{"formula": "hexagonal PdNiPt8La2", "sg": "P6/mmm", "case": "(10-10) in-plane biaxial strain of -2%", "xc": "PBEsol", "volume [Å³ per atom]": 17}
{"formula": "hexagonal ZnFe3Ge2", "sg": "P6/mmm", "xc": "rMS-RPBEl", "magnetic moment [μB per atom]": 0.9}
{"formula": "trigonal CoFe2La6Ba3", "sg": "P-31m", "xc": "PBEsol", "volume [Å³ per atom]": 34}
{"formula": "trigonal AlIn2As2Sb", "sg": "P-3m1", "xc": "PET-OMat-S (machine-learned potential)", "remark": "without LO-TO splitting", "highest zone-center phonon [cm⁻¹]": 208}
{"formula": "cubic palladium", "sg": "Fm-3m", "case": "(111) in-plane biaxial strain of +1.5%", "xc": "r²SCAN", "lattice constant a [Å]": 3.933, "density [g/cm³]": 11.63, "mean distance to the nearest neighbour [Å]": 2.753, "shortest distance from Pd to its first shell of neighbours [Å]": 2.753, "longest distance from Pd to its first shell of neighbours [Å]": 2.809, "strain normal to the (111) plane [%]": -1.573, "measured": "unstrained Pd (cubic, Fm-3m): density = 12.02 g/cm³ (293 K); unstrained Pd (fcc, Fm-3m): a = 3.89 Å"}
{"formula": "Sn2Pb2SeTe3", "sg": "Cmmm", "case": "at 2 GPa", "xc": "TM", "volume [Å³ per atom]": 30}
{"formula": "orthorhombic Co2Ru2NbTi", "sg": "Imm2", "xc": "HSE12s", "volume [Å³ per atom]": 14}
{"formula": "orthorhombic Cu3Pt2Ni", "sg": "Pmmm", "xc": "SevenNet-l3i5 (machine-learned potential)", "remark": "without LO-TO splitting", "highest zone-center phonon [cm⁻¹]": 234}
{"formula": "tetragonal MoTa7", "sg": "P4/mmm", "case": "(001) biaxial strain, ε_∥ = +2%, ε_⊥ = 0", "xc": "SevenNet-0 (machine-learned potential)", "energy relative to the unstrained cell [meV/atom]": 17.95, "mean in-plane stress, positive in tension [GPa]": 7.629}
{"formula": "K4Sn4As2BiSb", "sg": "I4mm", "xc": "LDA", "remark": "doubtful: it includes the strain energy of another functional's geometry", "formation energy [eV per atom]": -0.2}
{"formula": "monoclinic VRbP2O8", "sg": "C2/m", "xc": "PBEsol", "remark": "doubtful", "mean electronic relative permittivity": 4.744, "long-wavelength refractive index (mean over directions)": 2.178}
{"formula": "Nb2WCo5", "sg": "Imm2", "xc": "MACE-MPA-0 (machine-learned potential)", "remark": "without LO-TO splitting", "highest zone-center phonon [cm⁻¹]": 225}
{"formula": "ZrMoSe2Te2", "sg": "P2/m", "xc": "PBEsol+SOC", "density of states within about 0.2 eV of the Fermi level [states/eV per atom]": 0.700, "largest spin moment on one atom [μB]": 0.000}
{"formula": "cubic BiRhTe", "sg": "P213", "case": "at p = 3 GPa", "xc": "r²SCAN", "remark": "doubtful: the gap is so narrow that the bands may be inverted", "electron effective mass [electron masses]": 0.96}
{"formula": "Y2Ru2O7", "sg": "Fd-3m", "case": "-0.5% uniaxial strain along [001]", "xc": "r²SCAN", "magnetic moment [μB per atom]": 0.4}
{"formula": "orthorhombic GaBSbAs", "sg": "Pmm2", "xc": "TASK", "density of states within about 0.2 eV of the Fermi level [states/eV per atom]": 0.012}